DFT results

Within r²SCAN with HSE06 band edges, O vacancy in MgGeTeO6 (P-31c) (in equilibrium with the phases into which the crystal would decompose) (remark: further charges may be stable) is found to have a formation energy with Fermi level in mid gap of 2.29 eV.
Within r2SCAN, a (001) slab of tetragonal UMn₂Ge₂ (I4/mmm, tetragonal) (outermost layer half a plane of U, subsurface Ge) is found to have a work function of 3.0 eV.
Within r²SCAN+U, the (01-12) surface of MnPtF6 (R-3) (ending in F over 2 F) is found to have a calculated gap at face of 2.16 eV.
Within r²SCAN with HSE06 band edges, substitutional Br on the S site in orthorhombic AgPS (Pnma, orthorhombic) is found to have a unpaired electrons (charge +1) of 0.00, a unpaired electrons (charge 0) of 1 and a unpaired electrons (charge -1) of 0.00.
A (110) slab of famatinite Cu₃SbS₄ (outermost layer half a plane of S, subsurface 2 Cu) was studied in r2SCAN, where its work function equals 5.8 eV.
The (10-1) surface of BaNdInO4 (P21/c) (ending in O over O and BaInO) was studied in r2SCAN, where its outer atoms move out from slab middle (O) equals -0.05 Å.
A Na vacancy in monoclinic K₃NaTh₂O₆ (C2/c, monoclinic) (defect formation energy minimized over growth conditions) was studied in r²SCAN with HSE06 band edges (remark: further charges may be stable), where its formation energy with Fermi level in mid gap equals 0.76 eV.
Within r2SCAN, a neutral Ti vacancy in Ti4ON3 (Pm-3m) (site 3c at 0 0.5 0.5, Ti-rich) is found to have a unrelaxed formation energy of 2.09 eV and a change of net moment of 0.0 μB.
A (110) slab of rock-salt YBi (outermost layer half a plane of YBi, subsurface YBi) was studied in r²SCAN+rVV10, where its surface energy equals 1.0 J/m².
A (101̄1) slab of trigonal Na₂GeTeO₆ (P3̄1c, trigonal) (outermost layer O, subsurface Na, from the bulk band edges) was studied in r2SCAN, where its ionization potential equals 7.2 eV.
Substitutional C on the As site in monoclinic Ti₂Rh₂SbAs (Pm, monoclinic) (1a site at x = 0.25, y = 0, z = 0.24, growth conditions giving the lowest defect formation energy) was studied in r²SCAN with HSE06 band edges (remark: further charges may be stable), where its formation energy with Fermi level in mid gap equals 4.25 eV.
Within HSE06, a Bi self-interstitial in beta-AgBiSe₂ (remark: further charges may be stable) is found to have a transition level above valence band (+3/+2) of 0.72 eV, a transition level below conduction band (+3/+2) of 0.00 eV, a transition level above valence band (+2/+1) of 0.72 eV, a transition level below conduction band (+2/+1) of 0.00 eV, a transition level above valence band (+1/0) of 0.72 eV and a transition level below conduction band (+1/0) of 0.00 eV.
A Se vacancy in CdI2-type HfSe₂ was studied in HSE06 (remark: further charges may be stable), where its transition level above valence band (+2/+1) equals 1.12 eV, its transition level below conduction band (+2/+1) equals 0.05 eV, its transition level above valence band (+1/0) equals 1.16 eV and its transition level below conduction band (+1/0) equals 0.01 eV.
Within r²SCAN+rVV10 with HSE06 band edges, N on S's site in RbDyS2 (R-3m) (in the growth that favours it most) is found to have a formation energy with Fermi level at valence band top (charge +3) of 1.48 eV, a formation energy with Fermi level at valence band top (charge +2) of 0.90 eV, a formation energy with Fermi level at valence band top (charge 0) of 2.38 eV and a formation energy with Fermi level at valence band top (charge -1) of 3.21 eV.
Within PBE0, substitutional S on the O site neighboring substitutional Hf on the Ga site in β-Ga₂O₃ (remark: Hf_Ga–S_O(+5) may not be converged; the host may rearrange around Hf_Ga–S_O(+5)) is found to have a transition level above valence band (+5/+3) of 1.29 eV.
Within r2SCAN, a (110) slab of tetragonal BaO₂ (I4/mmm, tetragonal) (outermost layer BaO₂, subsurface BaO₂) is found to have a surface energy of 0.5 J/m².